Computed values

compound & case & theory & remark & ground-state Bader charge of Ti [e] & Bader charge of Ti with the core hole (hole charge included) [e] \\
\hline
clean (100) surface of TiN & surface Ti atom (bonded to 5 N, and to O of the adsorbate; 0.1 Å above the adsorbate-free surface's top heavy atom) beside reacted SOCl2 (split into OS (on Ti) and 2 × Cl (on Ti)), surface coverage 0.86 nm⁻² & r²SCAN on r²SCAN+rVV10 geometries & other products may be lower & 1.99 & 1.64 \\